Calculated properties

With DFT-r2SCAN, we obtain for an O atom (bonded to 4 Zn; 2.97 Å from the defect) at an O vacancy holding one H (charge -1; as H on metal; the missing O was bonded to 4 Zn; nearest metals Zn at 1.6 Å, Zn at 1.7 Å, Zn at 1.7 Å, Zn at 2.2 Å and Zn at 3.5 Å) in amorphous Ga-Zn oxide (Ga:Zn = 1:5) (remark: such values missed their lab check; a learned potential made the glass; metals trap two of the electrons, and in HSE06 such forms are almost never as stable as charge +1) a quadrupole coupling C_Q of ¹⁷O of -1.89 MHz and a field-gradient asymmetry η of 0.69. Calculations on the etch step (*C)2(*CH)CH + HF(g) → (*C)(*CH)CHF + *CH (HF breaking the C-C back bond) on (2×1)-reconstructed diamond(100) surface, each dimer carbon bonded to a single H (cell area 1.01 nm²) with r2SCAN+rVV10 (remark: charges from the smooth valence density) yield a total Bader charge of the atoms that came from the gas (at the transition state) of -0.57 e and a total Bader charge of the atoms that came from the gas (with the products adsorbed) of -0.68 e. With RPBE//r2SCAN+rVV10, we obtain for the reaction O-H* + YCp3 → O-Y(C5H5)2* + CpH (first ligand exchange) on hydroxylated α-Al2O3(0001), with 15.3 bridging OH per nm² (1.37 nm² cell) (remark: r2SCAN+rVV10 missed its lab check on barriers) an activation barrier (largest rise from a minimum to a saddle) of 2.16 eV, a transition-state energy (relative to the separated reactants) of 2.55 eV, a reverse barrier (from the adsorbed products) of 1.79 eV and an overall barrier (largest rise from any state to a later one, desorption included) of 2.55 eV. With DFT-PBEsol, we obtain for Ni randomly substituted for Si in Ni2Si (dinickel silicide) (Pnma, no. 62) (19% of Si sites or 6.2 defects per 100 total sites, initial magnetic moments parallel) a rough share of the projected density of states at the Fermi level (on Si) of 4 % and a rough share of the projected density of states at the Fermi level (on Ni) of 96 %.